crystal, symmetry, system, theory, remark, result
Pt single atom + V_S(top) in free-standing 1T-ZrS₂ monolayer, -, -, r2SCAN+rVV10, this method missed its lab check, "maximum binding energy over all sites, relative to the free atom (positive = bound) 6.97 eV; energy at the penetration transition state, referenced to the free atom -4.39 eV; energy at the most stable site relative to bulk Pt -0.86 eV; energy relative to bulk Pt at the transition state for passing through 1.72 eV; energy at the global minimum site vs. adatom on the pristine sheet -1.99 eV; ΔE_TS for passing through the sheet (ref. adatom on pristine sheet) 0.58 eV"
Cu, Fm-3m, "H-S pair (interstitial H and S on Cu's site), 108-site supercell, 2.49 Å apart, sharing no host neighbours, H beside 5 Cu", PBEsol on rescaled r2SCAN geometries, not checked against measurements, binding energy of the complex (positive if association is favoured) -0.074 eV
one Zr atom on free-standing monolayer h-BN with a single B vacancy, -, -, rev-vdW-DF2 on r2SCAN+rVV10 geometries, the same calculation in r2SCAN+rVV10 missed its lab check, "maximum binding energy over all sites, relative to the free atom (positive = bound) 12.22 eV; energy at the penetration transition state, referenced to the free atom -10.12 eV; energy at the global minimum site vs. adatom on the pristine sheet -11.13 eV; ΔE_TS for passing through the sheet (ref. adatom on pristine sheet) -9.03 eV"
one Fe atom on free-standing graphene with a Stone-Wales defect, -, -, rev-vdW-DF2 on r2SCAN+rVV10 geometries, the same calculation in r2SCAN+rVV10 missed its lab check, "maximum binding energy over all sites, relative to the free atom (positive = bound) 1.30 eV; energy at the penetration transition state, referenced to the free atom 0.91 eV; energy at the global minimum site vs. adatom on the pristine sheet -0.76 eV; ΔE_TS for passing through the sheet (ref. adatom on pristine sheet) 1.46 eV"
lone lithium atom on a free-standing one-layer 1H-WSe₂ membrane with a small pore of two neighbouring missing Se columns, -, -, RPBE on r2SCAN+rVV10 geometries, the same calculation in r2SCAN+rVV10 missed its lab check, "maximum binding energy over all sites, relative to the free atom (positive = bound) 1.95 eV; energy at the penetration transition state, referenced to the free atom -0.64 eV; energy at the global minimum site vs. adatom on the pristine sheet -1.26 eV; ΔE_TS for passing through the sheet (ref. adatom on pristine sheet) 0.04 eV"
"Re single atom on pristine 1T-phase ZrS₂ monolayer, free-standing", -, -, RPBE on r2SCAN+rVV10 geometries, the same calculation in r2SCAN+rVV10 missed its lab check; may not be converged; a second code binds it more weakly, "maximum binding energy over all sites, relative to the free atom (positive = bound) 3.85 eV; energy at the penetration transition state, referenced to the free atom -2.34 eV"
"one Au atom on free-standing pristine monolayer h-BN, at 4% biaxial tension", -, -, rev-vdW-DF2 on r2SCAN+rVV10 geometries, the same calculation in r2SCAN+rVV10 missed its lab check, "maximum binding energy over all sites, relative to the free atom (positive = bound) 0.44 eV; energy at the penetration transition state, referenced to the free atom 6.68 eV"
one Ru atom on free-standing monolayer 1T-PtS2 with one S vacancy in the upper face, -, -, HSE06+rVV10 on r2SCAN+rVV10 geometries, the same calculation in r2SCAN+rVV10 missed its lab check, "maximum binding energy over all sites, relative to the free atom (positive = bound) 4.73 eV; energy at the penetration transition state, referenced to the free atom -2.08 eV; energy at the global minimum site vs. adatom on the pristine sheet -2.07 eV; ΔE_TS for passing through the sheet (ref. adatom on pristine sheet) 0.58 eV"
individual Li atom on a free-standing 1H-WS₂ membrane with a hole of one W atom and the six S atoms bonded to it, -, -, rev-vdW-DF2 on r2SCAN+rVV10 geometries, the same calculation in r2SCAN+rVV10 missed its lab check; the empty opening is metastable, "maximum binding energy over all sites, relative to the free atom (positive = bound) 3.48 eV; energy at the penetration transition state, referenced to the free atom -3.47 eV; energy at the global minimum site vs. adatom on the pristine sheet -2.19 eV; ΔE_TS for passing through the sheet (ref. adatom on pristine sheet) -2.18 eV"
Na adatom on free-standing graphene with a divacancy having 4 edge C atoms substituted by O, -, -, rev-vdW-DF2 on r2SCAN+rVV10 geometries, the same calculation in r2SCAN+rVV10 missed its lab check, "maximum binding energy over all sites, relative to the free atom (positive = bound) 1.54 eV; energy at the penetration transition state, referenced to the free atom -0.55 eV; energy at the global minimum site vs. adatom on the pristine sheet -0.83 eV; ΔE_TS for passing through the sheet (ref. adatom on pristine sheet) 0.16 eV"
Rh single atom + V_Se(top) in free-standing 1T-HfSe₂ monolayer, -, -, rev-vdW-DF2 on r2SCAN+rVV10 geometries, the same calculation in r2SCAN+rVV10 missed its lab check, "maximum binding energy over all sites, relative to the free atom (positive = bound) 5.94 eV; energy at the global minimum site vs. adatom on the pristine sheet -1.26 eV"
cubic Al, #225, "Cu_Al-N_i pair, 108-site supercell, 2.00 Å apart, sharing no host neighbours, N beside 3 Al", r²SCAN, not checked against measurements, binding energy of the complex (positive if association is favoured) -0.576 eV
one Cd atom on substrate-free graphene with a complex of one C vacancy and 3 N substitutionals on its rim sites, -, -, RPBE on r2SCAN+rVV10 geometries, the same calculation in r2SCAN+rVV10 missed its lab check, "maximum binding energy over all sites, relative to the free atom (positive = bound) 0.28 eV; energy at the penetration transition state, referenced to the free atom 4.63 eV; energy at the global minimum site vs. adatom on the pristine sheet -0.39 eV; ΔE_TS for passing through the sheet (ref. adatom on pristine sheet) 4.51 eV"
"V single atom on pristine 1T-phase HfSe₂ monolayer, free-standing", -, -, rev-vdW-DF2 on r2SCAN+rVV10 geometries, the same calculation in r2SCAN+rVV10 missed its lab check; may not be converged, "maximum binding energy over all sites, relative to the free atom (positive = bound) 3.59 eV; energy at the penetration transition state, referenced to the free atom -1.76 eV"
one Sb atom on free-standing monolayer 1H-MoS2 with a vacancy of one Mo and three of its S neighbours (cut from the upper face), -, -, RPBE on r2SCAN+rVV10 geometries, the same calculation in r2SCAN+rVV10 missed its lab check, "maximum binding energy over all sites, relative to the free atom (positive = bound) 1.81 eV; energy at the penetration transition state, referenced to the free atom -0.79 eV; energy at the global minimum site vs. adatom on the pristine sheet -2.01 eV; ΔE_TS for passing through the sheet (ref. adatom on pristine sheet) -0.99 eV"
one F atom on free-standing monolayer h-BN with a divacancy, -, -, r2SCAN+rVV10, barely checked against measurements, "E_ads at the preferred site (vs. isolated atom, > 0 if bound) 6.79 eV; energy relative to ½ F2 (at its deepest site) -5.95 eV; energy relative to an adatom on the pristine sheet (at its deepest site) -5.16 eV"
"one Ir atom on free-standing pristine monolayer 1H-WSe2, at 2% biaxial tension", -, -, rev-vdW-DF2 on r2SCAN+rVV10 geometries, the same calculation in r2SCAN+rVV10 missed its lab check, "maximum binding energy over all sites, relative to the free atom (positive = bound) 3.59 eV"
"single Al atom on suspended pristine single-layer 1H-MoS₂, 4% biaxial tension applied", -, -, HSE06+rVV10 on r2SCAN+rVV10 geometries, the same calculation in r2SCAN+rVV10 missed its lab check, "maximum binding energy over all sites, relative to the free atom (positive = bound) 2.37 eV; energy at the penetration transition state, referenced to the free atom -0.69 eV"
single Na adatom on free-standing monolayer h-BN with one B monovacancy under 4% biaxial tensile strain, -, -, RPBE on r2SCAN+rVV10 geometries, the same calculation in r2SCAN+rVV10 missed its lab check, "maximum binding energy over all sites, relative to the free atom (positive = bound) 3.73 eV; energy at the penetration transition state, referenced to the free atom -1.24 eV; energy at the global minimum site vs. adatom on the pristine sheet -3.76 eV; ΔE_TS for passing through the sheet (ref. adatom on pristine sheet) -1.27 eV"
single Br atom on freestanding graphene with one C monovacancy, -, -, rev-vdW-DF2 on r2SCAN+rVV10 geometries, barely checked against measurements, "E_ads at the preferred site (vs. isolated atom, > 0 if bound) 2.69 eV; energy relative to ½ Br2 (at its deepest site) -1.45 eV"
isolated Ca atom on suspended single-layer h-BN with a V_B defect whose 3 nearest-neighbour atoms are replaced by O, -, -, HSE06+rVV10 on r2SCAN+rVV10 geometries, the same calculation in r2SCAN+rVV10 missed its lab check, "maximum binding energy over all sites, relative to the free atom (positive = bound) 0.61 eV; energy at the penetration transition state, referenced to the free atom 2.35 eV; energy at the global minimum site vs. adatom on the pristine sheet -0.39 eV; ΔE_TS for passing through the sheet (ref. adatom on pristine sheet) 2.57 eV"
one Pd atom on free-standing graphene with a divacancy whose 4 rim atoms are replaced by O, -, -, HSE06+rVV10 on r2SCAN+rVV10 geometries, the same calculation in r2SCAN+rVV10 missed its lab check, "maximum binding energy over all sites, relative to the free atom (positive = bound) 1.34 eV; energy at the penetration transition state, referenced to the free atom 1.18 eV; energy at the global minimum site vs. adatom on the pristine sheet -0.15 eV; ΔE_TS for passing through the sheet (ref. adatom on pristine sheet) 2.37 eV"
one Pt atom on free-standing graphene with a single C vacancy under 2% biaxial tensile strain, -, -, HSE06+rVV10 on r2SCAN+rVV10 geometries, the same calculation in r2SCAN+rVV10 missed its lab check, "maximum binding energy over all sites, relative to the free atom (positive = bound) 7.99 eV; energy at the penetration transition state, referenced to the free atom -5.65 eV; energy at the global minimum site vs. adatom on the pristine sheet -6.24 eV; ΔE_TS for passing through the sheet (ref. adatom on pristine sheet) -3.90 eV"
"one Pd atom on free-standing pristine monolayer h-BN, at 6% biaxial tension", -, -, rev-vdW-DF2 on r2SCAN+rVV10 geometries, the same calculation in r2SCAN+rVV10 missed its lab check, "maximum binding energy over all sites, relative to the free atom (positive = bound) 1.42 eV; energy at the penetration transition state, referenced to the free atom 2.86 eV"
"one Co atom on suspended single-layer 1T-SnS₂ with a closest-spaced pair of V_S, one per face", -, -, RPBE on r2SCAN+rVV10 geometries, the same calculation in r2SCAN+rVV10 missed its lab check, "maximum binding energy over all sites, relative to the free atom (positive = bound) 3.89 eV; energy at the penetration transition state, referenced to the free atom -2.25 eV; energy at the global minimum site vs. adatom on the pristine sheet -0.25 eV; ΔE_TS for passing through the sheet (ref. adatom on pristine sheet) 1.39 eV"
"single Ir atom on suspended pristine single-layer 1H-MoS₂, 6% biaxial tension applied", -, -, RPBE on r2SCAN+rVV10 geometries, the same calculation in r2SCAN+rVV10 missed its lab check, "maximum binding energy over all sites, relative to the free atom (positive = bound) 3.70 eV; energy at the penetration transition state, referenced to the free atom -2.32 eV"
"single K atom on unsupported 1H-phase MoS₂ monolayer with a Mo vacancy and three of the S atoms bonded to it also missing, cut from the upper face", -, -, r2SCAN+rVV10, this method missed its lab check, "maximum binding energy over all sites, relative to the free atom (positive = bound) 3.02 eV; energy at the penetration transition state, referenced to the free atom 0.49 eV; energy at the most stable site relative to bulk K -2.10 eV; energy relative to bulk K at the transition state for passing through 1.41 eV; energy at the global minimum site vs. adatom on the pristine sheet -1.08 eV; ΔE_TS for passing through the sheet (ref. adatom on pristine sheet) 2.43 eV"
one Sc atom on free-standing graphene with a four-atom hole (one C and its three neighbours), -, -, r2SCAN+rVV10, this method missed its lab check, "maximum binding energy over all sites, relative to the free atom (positive = bound) 5.70 eV; energy at the penetration transition state, referenced to the free atom -4.55 eV; energy at the most stable site relative to bulk Sc -1.50 eV; energy relative to bulk Sc at the transition state for passing through -0.35 eV; energy at the global minimum site vs. adatom on the pristine sheet -4.14 eV; ΔE_TS for passing through the sheet (ref. adatom on pristine sheet) -2.99 eV"
"single vanadium atom on free-standing graphene with a divacancy whose 4 rim atoms alternate N, O, N, ...", -, -, rev-vdW-DF2 on r2SCAN+rVV10 geometries, the same calculation in r2SCAN+rVV10 missed its lab check, "maximum binding energy over all sites, relative to the free atom (positive = bound) 4.77 eV; energy at the penetration transition state, referenced to the free atom -4.65 eV; energy at the global minimum site vs. adatom on the pristine sheet -3.50 eV; ΔE_TS for passing through the sheet (ref. adatom on pristine sheet) -3.39 eV"
cubic NiAl, #221, "N-O pair (both atoms off-center substitutionals on Ni sites), CsCl type structure, 108-site supercell, 2.72 Å apart, on lattice sites 2.86 Å apart, sharing no host neighbours, N beside 1 Ni and 4 Al, O beside 4 Al", r²SCAN, "not checked against measurements; may include binding to the vacancies beside the guests; the interaction reaches far, so further shells and periodic images may matter", binding energy of the complex (positive if association is favoured) 1.397 eV
one Bi atom on free-standing graphene with a divacancy, -, -, r2SCAN+rVV10, this method missed its lab check, "maximum binding energy over all sites, relative to the free atom (positive = bound) 3.17 eV; energy at the penetration transition state, referenced to the free atom -0.65 eV; energy at the most stable site relative to bulk Bi -0.62 eV; energy relative to bulk Bi at the transition state for passing through 1.89 eV; energy at the global minimum site vs. adatom on the pristine sheet -2.99 eV; ΔE_TS for passing through the sheet (ref. adatom on pristine sheet) -0.48 eV"
one In adatom on free-standing monolayer 1H-MoS₂ with one Mo replaced by Re, -, -, HSE06+rVV10 on r2SCAN+rVV10 geometries, the same calculation in r2SCAN+rVV10 missed its lab check, "maximum binding energy over all sites, relative to the free atom (positive = bound) 1.83 eV; energy at the penetration transition state, referenced to the free atom 3.70 eV; energy at the global minimum site vs. adatom on the pristine sheet -0.34 eV; ΔE_TS for passing through the sheet (ref. adatom on pristine sheet) 5.18 eV"